Computed values

Calculations on AlGeTe [R3̄m, rhombohedral] with Boltzmann equation in r²SCAN+D4 yield a coherence fraction κC/(κP + κC) at 300 K from r2SCAN BTE calculations of 0.20 %, a mean κ_lat at T = 300 K obtained by solving the phonon Boltzmann equation with r2SCAN force constants of 19.97 W/mK, a mode-averaged phonon linewidth normalized by frequency at 300 K in r2SCAN with van der Waals corrections of 0.4 %, a minimum principal component of κph(300 K) from the BTE at the r²SCAN level of 1.73 W/mK and a κL,max/κL,min (r2SCAN+vdW, 300 K) of 16.8.

With Boltzmann equation in r²SCAN, we obtain for Ag2W2O7 [P-1] a coherence fraction κC/(κP + κC) at 300 K from r2SCAN BTE calculations of 28.22 %, a ratio of maximum to minimum directional lattice thermal conductivity at 300 K from the Boltzmann transport equation with the r2SCAN functional of 1.74, a minimum principal component of κph(300 K) from the BTE at the r²SCAN level of 0.86 W/mK, a mean relative phonon linewidth at 300 K (r2SCAN) of 4.7 % and a mean phonon thermal conductivity at 300 K calculated with the r2SCAN functional of 1.15 W/mK.

Calculations on In₂SeTe₂ [Cc, monoclinic] with Boltzmann equation in r²SCAN+rVV10 yield a coherence fraction κC/(κP + κC) at 300 K from r2SCAN BTE calculations of 3.94 %, a ratio of maximum to minimum directional lattice thermal conductivity at 300 K from the Boltzmann transport equation with the r2SCAN functional of 1.67, a minimum principal component of κph(300 K) from the BTE at the r²SCAN level of 1.33 W/mK, an average phonon linewidth-to-frequency ratio at 300 K from the Boltzmann transport equation with r2SCAN of 1.85 % and an average κ_lat (r2SCAN+vdW, 300 K) of 1.78 W/mK.

With Boltzmann equation in r²SCAN, we obtain for GeLa₂MgO₆ [R3̄, rhombohedral] a coherence fraction κC/(κP + κC) at 300 K from r2SCAN BTE calculations of 12.06 %, a ratio of maximum to minimum directional lattice thermal conductivity at 300 K from the Boltzmann transport equation with the r2SCAN functional of 1.38, a minimum principal component of κph(300 K) from the BTE at the r²SCAN level of 2.82 W/mK, a mean relative phonon linewidth at 300 K (r2SCAN) of 2.9 % and a mean κ_lat at T = 300 K obtained by solving the phonon Boltzmann equation with r2SCAN force constants of 3.18 W/mK.

With Boltzmann equation in r²SCAN, we obtain for Sc3GaO6 [R-3] a coherence fraction κC/(κP + κC) at 300 K from r2SCAN BTE calculations of 6.36 %, a ratio of maximum to minimum directional lattice thermal conductivity at 300 K from the Boltzmann transport equation with the r2SCAN functional of 1.09, a minimum principal component of κph(300 K) from the BTE at the r²SCAN level of 12.03 W/mK, an average phonon linewidth-to-frequency ratio at 300 K from the Boltzmann transport equation with r2SCAN of 1.53 %, a mean κ_lat at T = 300 K obtained by solving the phonon Boltzmann equation with r2SCAN force constants of 12.73 W/mK and an average lattice thermal conductivity at 300 K for a grain size of 20 nm (r2SCAN) of 4.63 W/mK.

Calculations on hexagonal tungsten bronze-type AlF₃ with Boltzmann equation in r²SCAN yield a coherence fraction κC/(κP + κC) at 300 K from r2SCAN BTE calculations of 8.51 %, a ratio of maximum to minimum directional lattice thermal conductivity at 300 K from the Boltzmann transport equation with the r2SCAN functional of 1.54, a minimum principal component of κph(300 K) from the BTE at the r²SCAN level of 8.71 W/mK, an average phonon linewidth-to-frequency ratio at 300 K from the Boltzmann transport equation with r2SCAN of 1.18 % and a mean phonon thermal conductivity at 300 K calculated with the r2SCAN functional of 10.73 W/mK. When AlF3 (phase not stated) is measured, the thermal conductivity is 0.31 W/(m K) (cross-plane, 0.194-0.544 um film on sapphire).

Calculations on GeHfO₄ [I4₁/a, tetragonal] with Boltzmann equation in r²SCAN yield a coherence fraction κC/(κP + κC) at 300 K from r2SCAN BTE calculations of 3.00 %, a κph anisotropy (most conductive over least conductive direction) at T = 300 K in r2SCAN of 1.42, a smallest principal value of the lattice thermal conductivity tensor at 300 K calculated with the r²SCAN functional of 9.71 W/mK, a mean relative phonon linewidth at 300 K (r2SCAN) of 1.1 % and a mean κ_lat at T = 300 K obtained by solving the phonon Boltzmann equation with r2SCAN force constants of 12.45 W/mK.

With Boltzmann equation in r²SCAN, we obtain for orthorhombic RuTe₂ a coherence fraction κC/(κP + κC) at 300 K from r2SCAN BTE calculations of 0.17 %, a ratio of maximum to minimum directional lattice thermal conductivity at 300 K from the Boltzmann transport equation with the r2SCAN functional of 1.24, a minimum principal component of κph(300 K) from the BTE at the r²SCAN level of 21.18 W/mK, a mean relative phonon linewidth at 300 K (r2SCAN) of 0.2 % and a mean phonon thermal conductivity at 300 K calculated with the r2SCAN functional of 23.33 W/mK.

With Boltzmann equation in r²SCAN+rVV10, we obtain for CdGa₄SSb₄ [R3m, rhombohedral] a coherence fraction κC/(κP + κC) at 300 K from r2SCAN BTE calculations of 0.68 %, a ratio of maximum to minimum directional lattice thermal conductivity at 300 K from the Boltzmann transport equation with the r2SCAN functional of 1.52, a minimum principal component of κph(300 K) from the BTE at the r²SCAN level of 9.44 W/mK, an average phonon linewidth-to-frequency ratio at 300 K from the Boltzmann transport equation with r2SCAN of 0.85 % and an average κ_lat (r2SCAN+vdW, 300 K) of 12.7 W/mK.

Calculations on kesterite-type Cu₂MgSe₄Sn with Boltzmann equation in r²SCAN yield a coherence fraction κC/(κP + κC) at 300 K from r2SCAN BTE calculations of 2.05 %, a κph anisotropy (most conductive over least conductive direction) at T = 300 K in r2SCAN of 1.05, a smallest principal value of the lattice thermal conductivity tensor at 300 K calculated with the r²SCAN functional of 4.47 W/mK, a mean relative phonon linewidth at 300 K (r2SCAN) of 2.3 % and a mean κ_lat at T = 300 K obtained by solving the phonon Boltzmann equation with r2SCAN force constants of 4.55 W/mK.

With Boltzmann equation in r²SCAN+rVV10, we obtain for chalcopyrite GaLiTe₂ a coherence fraction κC/(κP + κC) at 300 K from r2SCAN BTE calculations of 1.42 %, a ratio of maximum to minimum directional lattice thermal conductivity at 300 K from the Boltzmann transport equation with the r2SCAN functional of 1.36, a minimum principal component of κph(300 K) from the BTE at the r²SCAN level of 5.28 W/mK, an average phonon linewidth-to-frequency ratio at 300 K from the Boltzmann transport equation with r2SCAN of 1.01 % and a mean κ_lat at T = 300 K obtained by solving the phonon Boltzmann equation with r2SCAN force constants of 5.91 W/mK.

Calculations on Ruddlesden–Popper O₇Sr₃Ti₂ [I4/mmm, tetragonal] with Boltzmann equation in r²SCAN yield a coherence fraction κC/(κP + κC) at 300 K from r2SCAN BTE calculations of 17.42 %, a ratio of maximum to minimum directional lattice thermal conductivity at 300 K from the Boltzmann transport equation with the r2SCAN functional of 1.95, a smallest principal value of the lattice thermal conductivity tensor at 300 K calculated with the r²SCAN functional of 2.91 W/mK, an average phonon linewidth-to-frequency ratio at 300 K from the Boltzmann transport equation with r2SCAN of 4.16 % and a mean κ_lat at T = 300 K obtained by solving the phonon Boltzmann equation with r2SCAN force constants of 4.76 W/mK.

Calculations on half-Heusler NiSnTi [F4̄3m, cubic] with Boltzmann equation in r²SCAN+rVV10 yield a coherence fraction κC/(κP + κC) at 300 K from r2SCAN BTE calculations of 0.46 %, a ratio of maximum to minimum directional lattice thermal conductivity at 300 K from the Boltzmann transport equation with the r2SCAN functional of 1.00, a minimum principal component of κph(300 K) from the BTE at the r²SCAN level of 18.60 W/mK, an average phonon linewidth-to-frequency ratio at 300 K from the Boltzmann transport equation with r2SCAN of 0.55 % and an average κ_lat (r2SCAN+vdW, 300 K) of 18.6 W/mK. Measurements on it find a thermal conductivity of 9 W/(m K) (half-Heusler, 298 K, total, approximate).

With Boltzmann equation in r²SCAN, we obtain for GaS₆Y₃ [R3, rhombohedral] a coherence fraction κC/(κP + κC) at 300 K from r2SCAN BTE calculations of 25.00 %, a ratio of maximum to minimum directional lattice thermal conductivity at 300 K from the Boltzmann transport equation with the r2SCAN functional of 1.05, a minimum principal component of κph(300 K) from the BTE at the r²SCAN level of 1.37 W/mK, an average phonon linewidth-to-frequency ratio at 300 K from the Boltzmann transport equation with r2SCAN of 5.30 % and a mean phonon thermal conductivity at 300 K calculated with the r2SCAN functional of 1.39 W/mK.

With Boltzmann equation in r²SCAN, we obtain for Nd₂O₅Pd₂ [P4₂/m, tetragonal] a coherence fraction κC/(κP + κC) at 300 K from r2SCAN BTE calculations of 4.04 %, a κph anisotropy (most conductive over least conductive direction) at T = 300 K in r2SCAN of 1.42, a smallest principal value of the lattice thermal conductivity tensor at 300 K calculated with the r²SCAN functional of 6.77 W/mK, a mean relative phonon linewidth at 300 K (r2SCAN) of 1.1 % and a mean κ_lat at T = 300 K obtained by solving the phonon Boltzmann equation with r2SCAN force constants of 7.72 W/mK.

Calculations on Ag₂GeO₃ [P2₁2₁2₁, orthorhombic] with Boltzmann equation in r²SCAN yield a coherence fraction κC/(κP + κC) at 300 K from r2SCAN BTE calculations of 27.77 %, a κph anisotropy (most conductive over least conductive direction) at T = 300 K in r2SCAN of 1.38, a smallest principal value of the lattice thermal conductivity tensor at 300 K calculated with the r²SCAN functional of 1.15 W/mK, a mean relative phonon linewidth at 300 K (r2SCAN) of 4.2 % and a mean κ_lat at T = 300 K obtained by solving the phonon Boltzmann equation with r2SCAN force constants of 1.38 W/mK.

With Boltzmann equation in r²SCAN, we obtain for Be2SnSiP4 [I-4] a coherence fraction κC/(κP + κC) at 300 K from r2SCAN BTE calculations of 0.19 %, a ratio of maximum to minimum directional lattice thermal conductivity at 300 K from the Boltzmann transport equation with the r2SCAN functional of 1.25, a minimum principal component of κph(300 K) from the BTE at the r²SCAN level of 36.88 W/mK, an average phonon linewidth-to-frequency ratio at 300 K from the Boltzmann transport equation with r2SCAN of 0.32 % and a mean phonon thermal conductivity at 300 K calculated with the r2SCAN functional of 43.1 W/mK.

Calculations on trirutile Cr₂O₆W with Boltzmann equation in r²SCAN yield a coherence fraction κC/(κP + κC) at 300 K from r2SCAN BTE calculations of 2.00 % and an average phonon linewidth-to-frequency ratio at 300 K from the Boltzmann transport equation with r2SCAN of 0.90 %.

Calculations on Cu₂S₃SeSiZn [Cm, monoclinic] with Boltzmann equation in r²SCAN yield a coherence fraction κC/(κP + κC) at 300 K from r2SCAN BTE calculations of 1.70 %, a ratio of maximum to minimum directional lattice thermal conductivity at 300 K from the Boltzmann transport equation with the r2SCAN functional of 1.15, a minimum principal component of κph(300 K) from the BTE at the r²SCAN level of 6.47 W/mK, an average phonon linewidth-to-frequency ratio at 300 K from the Boltzmann transport equation with r2SCAN of 2.49 % and a mean phonon thermal conductivity at 300 K calculated with the r2SCAN functional of 6.82 W/mK.

Calculations on Al₂SiTe [I4̄2d, tetragonal] with Boltzmann equation in r²SCAN+rVV10 yield a coherence fraction κC/(κP + κC) at 300 K from r2SCAN BTE calculations of 0.68 %, a ratio of maximum to minimum directional lattice thermal conductivity at 300 K from the Boltzmann transport equation with the r2SCAN functional of 1.11, a minimum principal component of κph(300 K) from the BTE at the r²SCAN level of 14.95 W/mK, an average phonon linewidth-to-frequency ratio at 300 K from the Boltzmann transport equation with r2SCAN of 0.68 % and a mean κ_lat at T = 300 K obtained by solving the phonon Boltzmann equation with r2SCAN force constants of 16.09 W/mK.

Calculations on Sn₂Te₃ [R3̄m, rhombohedral] with Boltzmann equation in r²SCAN+rVV10 yield a coherence fraction κC/(κP + κC) at 300 K from r2SCAN BTE calculations of 4.22 % and an average phonon linewidth-to-frequency ratio at 300 K from the Boltzmann transport equation with r2SCAN of 1.95 %.

With Boltzmann equation in r²SCAN, we obtain for LaAgOSe [P4/nmm] a coherence fraction κC/(κP + κC) at 300 K from r2SCAN BTE calculations of 8.98 %, a ratio of maximum to minimum directional lattice thermal conductivity at 300 K from the Boltzmann transport equation with the r2SCAN functional of 4.31, a minimum principal component of κph(300 K) from the BTE at the r²SCAN level of 0.54 W/mK, an average phonon linewidth-to-frequency ratio at 300 K from the Boltzmann transport equation with r2SCAN of 7.17 % and a mean κ_lat at T = 300 K obtained by solving the phonon Boltzmann equation with r2SCAN force constants of 1.73 W/mK.

Calculations on Ba₃In₂P₄ [C2/c, monoclinic] with Boltzmann equation in r²SCAN+rVV10 yield a coherence fraction κC/(κP + κC) at 300 K from r2SCAN BTE calculations of 8.09 %, a ratio of maximum to minimum directional lattice thermal conductivity at 300 K from the Boltzmann transport equation with the r2SCAN functional of 1.22, a minimum principal component of κph(300 K) from the BTE at the r²SCAN level of 1.41 W/mK, an average phonon linewidth-to-frequency ratio at 300 K from the Boltzmann transport equation with r2SCAN of 1.91 % and a mean κ_lat at T = 300 K obtained by solving the phonon Boltzmann equation with r2SCAN force constants of 1.59 W/mK.

With Boltzmann equation in r²SCAN, we obtain for Ca2CuCoN2 [Pmmm] a coherence fraction κC/(κP + κC) at 300 K from r2SCAN BTE calculations of 1.55 % and an average phonon linewidth-to-frequency ratio at 300 K from the Boltzmann transport equation with r2SCAN of 1.13 %.